Q: What does MS-PBEl give for NbCu2 (space group Immm, No. 71)?
A: The formation energy is 0.10 eV per atom.

Q: What does DFT-PBEsol give for ordered In0.2Sc0.4Al0.4N (space group Imm2, No. 44)?
A: The electron effective mass is 0.74 electron masses.

Q: What does PET-OMat-S+D3(BJ) (machine-learned potential) give for orthorhombic indium vanadate (uniaxially strained by +1.6% along [100])?
A: The energy relative to the unstrained cell is 1.567 meV/atom and the uniaxial stress, positive in tension is 2.158 GPa.

Q: What does DFT (LDA) give for GaAl2P3 (space group Imm2)?
A: The volume is 20.1 Å³ per atom.

Q: What does WC give for V3Cr (space group P4/mmm, No. 123)?
A: The calculated band gap is 0.00 eV.

Task: estimate the DFT (LDA) result for Au2InSn (space group Pm, No. 6).
Answer: density of states within about 0.2 eV of the Fermi level 0.339 states/eV per atom and mean Fermi velocity 10.10 10⁵ m/s

Task: estimate the DFT (LDA) result for Hf2Br5Cl (space group Amm2).
Answer: density of states within about 0.4 eV of the Fermi level 0.519 states/eV per atom

Q: What does PET-MAD-S 1.6 (machine-learned potential) give for KGaPH (space group P3m1, No. 156)?
A: The lowest optical phonon at the zone centre (negative if imaginary) is 115.9 cm⁻¹.

Task: estimate the vdW-DF-C09 result for CsRbSnBrCl3I2 (space group C2).
Answer: electron effective mass 0.42 electron masses

Q: What does DFT (LDA) give for In2BiSbS4 (space group P2/m, No. 10)?
A: The shear modulus (Hill average) is 25.61 GPa, the Young's modulus (Hill average) is 65.86 GPa, the Poisson's ratio (Hill average) is 0.286, the longitudinal speed of sound in a polycrystal is 3.746 km/s, the transverse speed of sound in a polycrystal is 2.051 km/s and the elastic Debye temperature is 237.8 K.

Task: estimate the DFT-PBEsol result for ordered Hf0.5Ti1.5CN (space group I4/mmm, No. 139).
Answer: elastic constant C33 617.5 GPa, elastic constant C44 187.9 GPa, Poisson's ratio (Hill average) 0.204, longitudinal speed of sound in a polycrystal 8.454 km/s, transverse speed of sound in a polycrystal 5.155 km/s and elastic Debye temperature 781.2 K

Task: estimate the BEEF-vdW result for Mg3P2 (space group P-3m1).
Answer: electron effective mass 0.35 electron masses

Q: What does PET-MAD-S 1.6 (machine-learned potential) give for Ag4Zn2InGa (space group Cmmm) (+0.75% uniaxial strain along [001]) (remark: without LO-TO splitting)?
A: The highest zone-center phonon is 168 cm⁻¹.

Q: What does revTPSS give for YAlF6 (space group Fm-3m, No. 225) (biaxially strained by -3% in the (001) plane)?
A: The volume is 15.1 Å³ per atom.

Q: What does r²SCAN+SOC give for Zr2C (space group P-31m)?
A: The density of states within about 0.2 eV of the Fermi level is 0.950 states/eV per atom.

Task: estimate the optB88-vdW result for ordered PtS1.5Te0.5 (space group P3m1, No. 156) (biaxially strained by +3% in the (0001) plane).
Answer: calculated band gap 0.00 eV